First-principles data

1. AgAl(SeO3)2 (Pna2_1, No. 33): r2SCAN theoretical band gap Eg 3.6 eV